With PBEsol on HSE06 geometries, we obtain for Ba on Hf's site next to Ti on Hf's site in monoclinic HfO2 (P21/c) (charge -1, spin 1/2, about C1 symmetry, nucleus: Ba with 8 O at 2.37 to 3.14 Å, part of the defect, 4.39 Å from the atom with the most spin) (remark: this charge is never the stable one) a quadrupole coupling constant eQV_zz/h of ¹³⁷Ba of -116 MHz and a N↑ − N↓ in the atom's Voronoi cell of 0.015 electrons.